Calculated properties

Crystal	Space group	Case	Method	Remark	Result
Zn2GaPN4	I-4, no. 82	point defect Si_Ga	r2SCAN with HSE06 band edges	-	(0/+1) CTL above the VBM 3.84 eV; (0/+1) CTL below the CBM 0.04 eV
BiBO3	P21/c	interstitial H	DD-RSH-CAM	-	(−1/+1) CTL above the VBM 3.70 eV; (−1/+1) CTL below the CBM 1.68 eV
Ba6SrZr(BO3)6	R-3	O vacancy, site 18f at 0.01 0.26 0.2	DD-RSH-CAM	-	(0/+2) CTL above the VBM 5.32 eV; (0/+2) CTL below the CBM 2.65 eV; (−1/0) CTL above the VBM 6.81 eV; (−1/0) CTL below the CBM 1.16 eV; (−2/−1) CTL above the VBM 7.91 eV; (−2/−1) CTL below the CBM 0.05 eV
magnesium selenate (MgSeO4)	Pnma, no. 62	point defect Dy_Mg	HSE	further charges may be stable; 4f levels left out	(−1/+1) CTL above the VBM 4.48 eV; (−1/+1) CTL below the CBM 1.15 eV
SrSnV2O8	C2/c, no. 15	point defect N_O, Wyck. 8f, x/a = 0.23, y/b = 0.23, z/c = 0.21	HSE	-	(+2/+3) CTL above the VBM 0.50 eV; (+2/+3) CTL below the CBM 4.35 eV; (−1/0) CTL above the VBM 2.33 eV; (−1/0) CTL below the CBM 2.52 eV
ordered Hf0.5Zr0.5O2	Pc, no. 7	(Ga_Hf + Ta_Hf) complex, ordered alloy	HSE	the host may rearrange around Ga_Hf–Ta_Hf(+2)	(+1/+2) CTL above the VBM 0.40 eV; (+1/+2) CTL below the CBM 5.18 eV
YCuTeS	P21/c, no. 14	point defect V_Cu	r2SCAN with HSE06 band edges	-	(−1/0) CTL above the VBM 0.01 eV; (−1/0) CTL below the CBM 1.12 eV
Ca3Ga2N4	C2/c, no. 15	point defect Ga_Ca, at (0, 0.1, 0.25) on a 4e lattice site	DD-RSH-CAM	-	(0/+1) CTL above the VBM 2.52 eV; (0/+1) CTL below the CBM 1.01 eV; (−1/0) CTL above the VBM 2.60 eV; (−1/0) CTL below the CBM 0.93 eV
Bi2Si3O9	P63/m, no. 176	point defect H_i	DD-RSH-CAM	-	(−1/+1) CTL above the VBM 4.79 eV; (−1/+1) CTL below the CBM 1.85 eV
barylite-1O (BaBe2Si2O7)	-	point defect V_Be	r2SCAN with HSE06 band edges	further charges may be stable	(+2/+3) CTL above the VBM 0.41 eV; (+2/+3) CTL below the CBM 7.23 eV; (0/+2) CTL above the VBM 1.06 eV; (0/+2) CTL below the CBM 6.58 eV; (−1/0) CTL above the VBM 2.12 eV; (−1/0) CTL below the CBM 5.52 eV
Sr2(NO3)(OH)3	P-62m, no. 189	point defect Li_i	HSE	-	(0/+1) CTL above the VBM 2.97 eV; (0/+1) CTL below the CBM 1.77 eV
wurtzite GaN	P63mc	Sc on Ga's site next to interstitial Be	r²SCAN	at or just beyond a band edge in HSE06	(+1/+2) CTL above the VBM 2.69 eV